Within DD-PBE0 on HSE06 geometries, the lithium–nitrogen complex (Li_Zn–N_O) in InGaZnO₄ (P2/m, no. 10) (Ga and Zn ordered in rows, charge +3, spin 1/2, on the O site with 2 Ga and 2 Zn at a mean 1.99 Å, about C1 symmetry, nucleus: Li with 2 O at 1.74 to 1.80 Å, 1 N at 1.86 Å and 1 Ga at 2.59 Å, part of the defect, 1.86 Å from the atom with the most spin) is found to have a contact hyperfine coupling to the lithium-7 nucleus of 23.1 MHz, an anisotropic ⁷Li hyperfine constant b (A∥ = a + 2b) of 4.67 MHz, a CQ(⁷Li) of -0.35 MHz and a net spin within the atom's Voronoi cell of 0.026 electrons.